Computed values

Task: estimate the HSE06 on r2SCAN geometries result for an In atom (bonded to 6 O; 3.99 Å from the defect) at an O vacancy (charge 0; the missing O was bonded to 2 In and 2 Zn; nearest metals In at 1.4 Å, Zn at 1.8 Å, In at 2.4 Å, Zn at 2.8 Å and In at 3.8 Å) in amorphous InGaZnO₄ (remark: such values missed their lab check, which had only other elements; a learned potential made the glass).
Answer: ¹¹⁵In quadrupole coupling C_Q (eQV_zz/h) -184 MHz